First-principles data

orthorhombic ZrTiSi₄ (Amm2, #38) (ε_biax = -2.4% in the (100) plane) was studied in DFT-LDA, where its longest Si–X distance (X = first-shell neighbor) equals 3.040 Å and its out-of-plane strain ε⊥ for the (100) orientation equals 1.399 %.
tetragonal TiCo (P4/nmm, #129) was studied in DFT (PBEsol), where its magnetic moment per atom equals 0.50 μB/atom.